harmonic transition-state theory on optB88-vdW//rev-vdW-DF2 run on H atom transfer from adsorbed CH3OH to the Al-terminated NiAl(100) surface, leaving CH2OH* (remark: the same calculation in rev-vdW-DF2 missed its lab check on barriers) finished: 200 °C forward rate constant, log10(k/s⁻¹) = 0.3, 300 °C forward rate constant, log10(k/s⁻¹) = 2.3, 400 °C forward rate constant, log10(k/s⁻¹) = 3.7, common logarithm of the rate constant of the back reaction in s⁻¹ per site, at 300 °C and unit coverages = -4.2, base-10 logarithm of the reactive sticking coefficient at 300 °C = -5.0
r2SCAN-D4/SMD//B3LYP-D4 with no outer waters run on reaction of [Ge(OH)4] with C4H6O5 in water to give [Ge(C4H5O5)(OH)3] and H2O, ligand, in any protonation state: L-malate (remark: not checked against measurements, and ωB97M-V/SMD's mean absolute error on binding constants is 9.3 log units) finished: logarithmic equilibrium constant log K at 25 °C = -2.6
HSE06 hybrid DFT run on S replacing one Si atom near the interface of the Si3N4/Si(001) stack after H addition, 3.3 Å on the silicon side of interface no. 1 (remark: one site in one model; this method missed its lab check) finished: isotropic 29Si hyperfine splitting constant of the atom bearing the most spin density, in the +2 charge state = -211.5 MHz
DFT (PBEsol) run on hydroxylated monoclinic ZrO2(001), with 7.5 bridging OH per nm², band of the O-H stretch of hydrogen-bonded OH bonded to two Zr (one mode per cell) at the reacting site after the step O-H* + HfCl4 → O-HfCl3* + HCl, 1.1 nm² cell (remark: the product may have lower forms) finished: average bond length for the stretching mode = 1.021 Å
r2SCAN meta-GGA run on niobium nitride Nb4N3 [I4/mmm], iridium replacing niobium (Ir_Nb), lowest-energy inequivalent site, rich limits bounded by the elemental phases or spontaneous vacancy formation, competing compounds not considered (remark: not checked against measurements) finished: solution energy of Ir under Nb-rich conditions, relative to bulk Ir = 3.09 eV, solution energy of Ir under N-rich conditions, relative to bulk Ir = 1.46 eV
DFT (PBEsol) run on otherwise hydrogen-covered silicon (110) face, band of the Si-H stretch of SiH3 bonded to Si (the lower in wavenumber of 2 such; 2 modes per cell) at the reacting site after the step SiH3CH3(g) → SiH3* + CH3* (at two bonded surface atoms (bare Si and bare Si)), 1.3 nm² surface cell (remark: the product may have lower forms) finished: ω_harm (intensity-weighted mean) = 2127 cm⁻¹
RPBE-D3(0) on r2SCAN+rVV10 geometries run on one Si atom on isolated single-sheet h-BN with a divacancy defect (remark: barely checked against measurements; bonds of the sheet break open) finished: energy of the deepest site relative to adsorption on the pristine sheet = -7.64 eV
DFT (PBEsol) run on Mo/Pt(111) (single Mo adatom, 0.25 ML I) (remark: the same calculation in r2SCAN+rVV10 missed its lab check on metal adatoms; functionals disagree on its spin; the added element's arrangement is assumed) finished: energy change on adsorbing an isolated atom on the surface (negative if bound) = -6.302 eV
transition-state theory with Eckart tunneling on r2SCAN-D4//ωB97X-D3(BJ) run on reaction of Al(CH3)ClI with HI to form AlClI2 and CH4 in the gas phase (remark: the same calculation in ωB97M-V missed its lab check on rates) finished: log₁₀ of the second-order rate constant (cm³ molecule⁻¹ s⁻¹) in the infinite-pressure limit at 100 °C = -15.0, log₁₀ of the second-order rate constant (cm³ molecule⁻¹ s⁻¹) in the infinite-pressure limit at 200 °C = -14.8, log₁₀ of the second-order rate constant (cm³ molecule⁻¹ s⁻¹) in the infinite-pressure limit at 300 °C = -14.6, log₁₀ of the second-order rate constant (cm³ molecule⁻¹ s⁻¹) in the infinite-pressure limit at 400 °C = -14.5
rev-vdW-DF2//r2SCAN+rVV10 run on Ge(100)-(2×1), with one Br on each dimer atom, etch step (*Ge)2(*GeBr)GeBr + H2O(g) + H2O(g) → (*Ge)2(*GeBr)Ge(OH) + HBr(g) + H2O(g) (H2O replacing Br, with a second H2O as the proton's relay), 1.28 nm² cell (remark: not checked against measurements) finished: total adsorption energy of the two co-adsorbed reactants (negative for exothermic adsorption) = -0.89 eV, net energy change from isolated reactants to isolated products = 0.74 eV, relative energy of the adsorbed product state (separated reactants = 0) = 0.01 eV, energy cost of releasing both volatile products from the surface into the gas phase = 0.74 eV
RPBE run on Nb transport along the coincidence interface of Rh(111) with α-Al2O3(0001), Al-terminated, 3:1 heterointerface supercell, azimuthal angle 30°, misfit strain of -2.2% and -2.2% accommodated in Al2O3 (remark: the same calculation in r2SCAN missed its lab check; an idealized interface; the cell's two interfaces act on each other across the thin layer) finished: E(substitutional Nb) − E(most stable Nb state there) = 0.00 eV
r2SCAN-D4/SMD//B3LYP-D4 run on the aqueous cleavage of the Si-O bond of Si(OH)3-OSi(OH)3 (a cluster model of SiO2) by HF, 4 further explicit waters, etchant at 1 mol/L, associative path (remark: this method missed its lab check; the change with temperature is unreliable) finished: log10 k (Eyring, per bond, k in s⁻¹, 80 °C, 1 M etchant) = 4.0
r2SCAN with semicore states run on amorphous indium gallium zinc oxide with an atomic ratio of In:Ga:Zn = 4:1:1, O atom (bonded to 1 In, 1 Ga and 1 Zn at 1.83 to 2.12 Å), non-defective cell, melt-quench realization 7 (remark: such values missed their lab check; a learned potential made the glass) finished: ¹⁷O quadrupole coupling constant (C_Q) = 2.96 MHz
DD-PBE0 run on hydrogen interstitial in low-density a-InGaZnO4 with a density of 4.75 g cm⁻³, model 3 (168 atoms/cell), Fermi level at E_C, reservoir ½H2 (remark: a learned potential made the glass; the activation energy is too high, to judge by measurements) finished: E_f + E_m (lowest formation energy, long-range migration barrier), q = +1 = 1.12 eV
RPBE on r2SCAN geometries run on Bi interstitial in a-Ru70Ta30, geometry-optimized from the largest cavities, site average (remark: the same calculation in r2SCAN missed its lab check; a learned potential made the glass; single hops understate the barrier to diffusion) finished: energy barrier of the most facile single hop = 1.55 eV
optB88-vdW on rev-vdW-DF2 geometries run on bare Ga2O3(010) in its β phase, ordered monolayer of the phosphonic acid C12H27O3P (R-PO(OH)2 → RPO3H* + H*, R = dodecyl, H* on a surface anion), packing density 1.46 molecules/nm², 1 per supercell (remark: not checked against measurements; the uncoated surface has a lower, rebuilt form; protons moved, so the layer isn't quite the equation's product) finished: reaction energy per molecule relative to the uncoated surface and gas-phase molecules (negative = favorable) = -5.53 eV
r2SCAN meta-GGA run on AlN (P63mc) at a doping level of 1.3×10²¹ cm⁻³ (2.78% substitution of Al by Sn), periodic dopants in the neutral charge state, lattice vectors of the r2SCAN-relaxed undoped host, spin-orbit effects omitted (remark: not checked against measurements; one dopant per cell can't show mixed charge states) finished: number of free carriers each dopant contributes to the host bands = 0.00
BEEF-vdW on rescaled rev-vdW-DF2 geometries run on Al/Ru-terminated RuAl(110) with one Ru atom 2.1 Å below the surface replaced by Sc (remark: the same calculation in rev-vdW-DF2 missed its lab check on pure metals) finished: E_sub (Sc replacing Ru, solid Sc and Ru as references) = -0.48 eV, segregation energy relative to the equivalent site 4.2 Å below the surface (negative if this site is favored) = -0.80 eV
LAK on r2SCAN geometries run on amorphous In-Ga-O with In:Ga = 1:5, O atom (bonded to 1 In and 2 Ga; 3.03 Å from the defect) at an O vacancy holding one H (charge -1; as H on metal; the missing O was bonded to 1 In and 2 Ga; nearest metals Ga at 1.3 Å, Ga at 2.0 Å, In at 2.2 Å, Ga at 3.5 Å and Ga at 3.6 Å) (remark: such values missed their lab check; a learned potential made the glass; metals trap two of the electrons, and in HSE06 such forms are almost never as stable as charge +1) finished: ¹⁷O quadrupole coupling constant (C_Q) = 3.91 MHz
DD-RSH-CAM run on alpha-BeO, rhenium replacing beryllium (Re_Be) (remark: spin-orbit coupling matters here, and is left out; less sure for a partly filled d or f shell; the host's gap may be too wide) finished: (0/-) level relative to the valence band maximum = 7.95 eV, (0/-) level's depth below the conduction band minimum = 3.71 eV, (3-/4-) level relative to the valence band maximum = 9.96 eV, (3-/4-) level's depth below the conduction band minimum = 1.70 eV, (4-/5-) level relative to the valence band maximum = 10.27 eV, (4-/5-) level's depth below the conduction band minimum = 1.40 eV
rev-vdW-DF2 on r2SCAN+rVV10 geometries run on amorphous GeSe, reaction Ge-Se + CH3OH → Ge-OCH3 + H-Se of one molecule with one Ge-Se bond, at one 2.58 Å bond picked as typical, with the attacked Ge bonded to 2 Se and 1 Ge, and the leaving Se to 3 Ge at angles of 92° and 93° to the bond (remark: barely checked against measurements; a learned potential made the glass; other bonds change too; probably about 0.2 eV too low, to judge by coupled cluster on molecules; includes a lasting rearrangement of the glass) finished: relative TS energy ΔE_TS (w.r.t. the gas-phase reactant and guest-free glass) = 1.78 eV
DFT (PBEsol) run on layered hexagonal (held flat) AlN with Zn on 16.7% of the cation sites and Ti on 16.7% of the cation sites, clamped to the wurtzite phase's (0001) plane at +2% biaxial strain, one quasi-random Al32Zn8Ti8N48 cell (remark: not checked against measurements) finished: a lattice parameter = 3.232 Å, lattice constant c = 4.402 Å
r2SCAN meta-GGA run on amorphous In2O3, In atom (bonded to 6 O; 2.74 Å from the defect) at interstitial H (charge -1; as H on metal; nearest metals In at 1.9 Å, In at 2.7 Å, In at 2.9 Å, In at 3.1 Å and In at 3.2 Å) (remark: such values missed their lab check, which had only other elements; a learned potential made the glass; usually not the lowest form at this charge) finished: ¹¹⁵In NQCC (C_Q) = 205 MHz, quadrupole asymmetry parameter η = 0.56
r2SCAN with HSE06 band edges run on normal spinel MgAl2O4, iron interstitial (Fe_i) (remark: a lower state may be missing; less sure for a partly filled d or f shell; the host's gap may be too narrow) finished: (2+/+) level relative to the valence band maximum = 4.77 eV, (2+/+) level's depth below the conduction band minimum = 2.41 eV, (+/0) level relative to the valence band maximum = 6.23 eV, (+/0) level's depth below the conduction band minimum = 0.96 eV, (0/-) level relative to the valence band maximum = 6.70 eV, (0/-) level's depth below the conduction band minimum = 0.49 eV
r2SCAN + Landauer transport run on manganese substituting for Si at the Σ9 (221)[1-10] symmetric tilt grain boundary in fluorite CoSi2, segregant areal density 0.79 nm^-2 (remark: this method missed its lab check on pure metals' clean boundaries; what a magnetic solute adds depends strongly on the functional; the functionals differ on the solute's moment; may not be converged) finished: solute contribution to the specific grain boundary resistance = 0.82 fΩ m², ASR (area-specific resistance) = 2.80 fΩ m², mean electron reflectivity = 69.5 %, area-normalised Landauer conductance, G/A = 0.2480 ×10¹⁵ S/m²
DFT (PBEsol) run on isolated Au adatom on Rh(111) finished: nearest-neighbor Rh distance at the lowest-energy site = 2.64 Å, vertical distance above the outermost atom of the clean surface, at the minimum-energy site = 2.13 Å, Bader charge at the most stable site = -0.15 e, absolute value of the Hirshfeld-projected spin moment on the adatom, most stable site = 0.00 μB, ΔE(hcp − fcc) = 0.057 eV
PBE0-D3(BJ)/SMD//B3LYP-D4 run on reaction of HCl with GaCl2(H2O)–OGa(OH)2(H2O) (model compound for Ga2O3) that cleaves the Ga–O linkage in aqueous solution, route starting with metal binding of the new group, in 1 M pre-associated etchant with 3 extra explicit solvent waters (remark: this method missed its lab check; includes the metal's uptake of water; the metal may hold too few waters; forms with a further bridge, which can be much lower, were left out) finished: ΔG of the reactant complex vs. separated reactants (25 °C) = -25.2 kJ mol⁻¹, G(TS1) − G(separated reactants) for Ga–Cl formation at 25 °C = 4.0 kJ mol⁻¹, intermediate free energy referenced to the free reactants (bond not yet broken, entering group other than water bonded to the metal, 25 °C) = -37.9 kJ mol⁻¹, ΔG of TS2 vs. separated reactants (Ga–O cleavage, 25 °C) = 4.3 kJ mol⁻¹, product-complex free energy at 25 °C, referenced to the free reactants = -29.1 kJ mol⁻¹
rev-vdW-DF2 run on CH3CH2I on Cp-precovered Mo(110) (2.3 Cp/nm²), supercell area of 1.75 nm² (remark: this method missed its lab check on clean surfaces; the clean surface's cell may differ in width) finished: weakening of adsorption relative to the clean surface (positive if weaker) = 0.09 eV
r2SCAN meta-GGA run on IrSi [Pnma], Re migration by the vacancy mechanism, on Ir's site, paired with a vacancy of Ir, axes b < a < c finished: QTAIM charge of Re in the ground-state configuration = -0.36 e, μ(Re) in the lowest-energy state = 0 μB, defect-induced volume change upon relaxation, lowest-energy state = -4.0 Å³, d_min(Re-Si) in the lowest-energy configuration = 2.42 Å, d_min(Re-Ir) in the lowest-energy configuration = 2.83 Å
RPBE run on lone In adatom at a step of Cu(100) whose edge runs along a close-packed row (remark: the same calculation in r2SCAN+rVV10 missed its lab check on barriers) finished: migration barrier on the upper terrace, by hopping = 0.181 eV, hopping activation energy along the base of the step = 0.120 eV, E_hop for descent over the step (from the upper edge) = 0.310 eV, Ehrlich-Schwoebel (ES) barrier, hopping mechanism, as descent saddle minus terrace saddle = 0.157 eV, step-descent barrier by exchange, from the upper step edge = 0.495 eV, excess energy of the exchange-descent transition state over the terrace-diffusion transition state = 0.342 eV
binary-encounter-Bethe (BEB) theory on G0W0 levels//ωB97X-D3(BJ) run on gaseous InH(NMe2), name: (dimethylamido)hydridoindium (remark: not checked against measurements) finished: electron ionization (EI) cross-section peak energy = 72 eV
ωB97M-V//r2SCAN+rVV10 run on fluorinated α-phase Al2O3(0001) with 10.2 F per square nanometre, ligand transfer F* + GeCl4 → Cl* + GeFCl3, which hands Cl to a top Al atom (originally bonded to 2 O and 2 F), 1.37 nm² supercell (remark: r2SCAN+rVV10 missed its lab check on barriers; the starting site has a lower form) finished: reaction barrier with respect to the adsorbed reactant = 0.48 eV, energy of the TS referenced to the separated reactants = 0.01 eV, reverse activation barrier relative to the adsorbed products = 0.48 eV